Computed values

At the r²SCAN+U level, the (11-20) facet of 2H-AgCoO2 in No. 194 (terminated by AgCoO2 over AgCoO2, from the bulk band edges) shows a valence band maximum below the vacuum level of 5.5 eV. At the HSE06 hybrid DFT level, the As–H complex (As_N–H_i) in GaN shows an Eb (EF at the VBM, energy released on pairing) of -0.32 eV, an Eb (EF at midgap, energy released on pairing) of 0.09 eV, an Eb (EF at the CBM, energy released on pairing) of 0.41 eV and an Eb (neutral pair from neutral constituents, energy released on pairing) of 0.09 eV.